Compound	Space group	Theory	Result	experimental value
rock-salt zinc oxide	#225	B3LYP, of the electrons alone, at long wavelengths	optical birefringence 0.000; n 2.116	ZnO (hexagonal, P63mc): size of the birefringence 0.016 (at 589 nm); ZnO (wurtzite, P63mc): refractive index 2.029 (300 K, one of two principal indices)
In4SnTe7	Pmn21	r2SCAN+rVV10	mass density 5.40 g/cm³; formation energy with respect to competing phases 37 meV atom⁻¹; E_coh 2.99 eV/atom	-
Ta₄BTe₈(110) surface	#55	r2SCAN+rVV10	work function Φ 5.12 eV	-
Cs₂KMoBr₆	#225	r2SCAN+U+rVV10 with independent particles and r2SCAN+U+rVV10's gap, at long wavelengths	Δn(ω→0) in the IPA 0.000; index of refraction n(λ → ∞) at the independent-particle level 1.84	-